Simulation summary

We ran GW (G0W0 from r2SCAN) on monoclinic sodium azide and found that its theoretical bandgap energy is 7.93 eV.
We ran HSE on HfRuCoZn (space group F-43m) and found that its theoretical bandgap energy is 0.00 eV.
When CsRbLiInH<sub>6</sub> (space group P3m1) ((0001) in-plane biaxial strain of +1.6%) is calculated with HSE, the theoretical bandgap energy is 2.54 eV.
We ran r2SCAN0 on AlClI<sub>2</sub> (space group P1) and found that its theoretical bandgap energy is 4.35 eV.
When Cd<sub>3</sub>Hg<sub>2</sub>S<sub>5</sub> (space group R3m) (-2% uniaxial deformation along [0001]) is calculated with r²SCAN, the theoretical bandgap energy is 0.57 eV.
We ran DFT-LDA on MgCd<sub>2</sub>ZnSe<sub>4</sub> (space group Pm) (pressure: 0.5 GPa) and found that its theoretical bandgap energy is 0.92 eV.
We ran HSE on Cs2Pb2I2Cl3Br (space group Amm2) (+1.8% shear strain between [100] and [001]) and found that its theoretical bandgap energy is 2.38 eV.
We ran optB88-vdW on Ga<sub>5</sub>As<sub>4</sub>Sb (space group I-4m2) (remark: doubtful: the gap is so narrow that the bands may be crossed or inverted) and found that its theoretical bandgap energy is 0.02 eV.
When Ti<sub>2</sub>Se (space group P6<sub>3</sub>/mmc) (cell parameters taken from Ti<sub>2</sub>S) is calculated with HISS, the theoretical bandgap energy is 0.00 eV.
When C<sub>3</sub>BrN (space group P2<sub>1</sub>/m) (cell parameters taken from C<sub>3</sub>ClN) is calculated with RS-DDH, the theoretical bandgap energy is 5.82 eV.
When Li<sub>2</sub>Ga (space group Cmcm) (-1% uniaxial deformation along [010]) is calculated with GGA-PBEsol, the theoretical bandgap energy is 0.00 eV.
We ran SCAN+rVV10 on 211 MAX phase vanadium aluminium carbide (+1.5% uniaxial deformation along [1-100]) and found that its theoretical bandgap energy is 0.00 eV. Experiment gives unstrained V2AlC (MAX phase, P63/mmc) a band gap of 0 eV (a metal, no gap).